{"formula": "Sn3TeSe5", "sg": "R3, No. 146", "case": "biaxially strained by +0.75% in the (0001) plane", "xc": "LDA", "remark": "without LO-TO splitting", "highest phonon wavenumber at q = 0 (without LO–TO splitting) [cm^-1]": 230}
{"formula": "AlB2N3", "sg": "I-4m2, No. 119", "case": "biaxially strained by -0.5% in the (001) plane", "xc": "SOGGA", "strain energy [meV per atom]": 0.773, "mean in-plane stress (negative in compression) [GPa]": -3.135}
{"formula": "LaAlGa2O6", "sg": "R-3, No. 148", "xc": "PBEsol", "elastic stiffness coefficient c13 [GPa]": 75.31, "elastic stiffness coefficient c33 [GPa]": 277.8, "elastic stiffness coefficient c44 [GPa]": 45.23, "isotropic Poisson ratio (VRH)": 0.303, "v_L (polycrystal) [km s⁻¹]": 6.724, "shear sound speed (polycrystalline) [km s⁻¹]": 3.576}
{"formula": "SnGe3Si6", "sg": "R3m, No. 160", "case": "under biaxial strain of +2.4% in the (0001) plane, other dimensions fixed", "xc": "r2SCAN", "remark": "without LO-TO splitting", "highest phonon wavenumber at q = 0 (without LO–TO splitting) [cm^-1]": 468}
{"formula": "A15 wolfram", "case": "biaxially strained by -2.4% in the (110) plane", "xc": "LDA", "density of states N(E) averaged over approximately E_F ± 0.2 eV [states/eV per atom]": 0.333, "strain energy [meV per atom]": 31.25, "mean in-plane stress (negative in compression) [GPa]": -13.65}
{"formula": "Ru2RhAg", "sg": "Pmmm", "xc": "PET-OMAD-S (machine-learned potential)", "mean atomic volume [A^3/atom]": 14.2}
{"formula": "YSH", "sg": "P63/mmc, No. 194", "case": "biaxially strained by -1% in the (11-20) plane", "xc": "r2SCAN", "softest optical mode frequency at q = 0 (negative if unstable) [cm^-1]": 128.5}
{"formula": "Sn2GeSi5", "sg": "Pmm2", "xc": "PBEsol", "mean atomic volume [A^3/atom]": 23.5}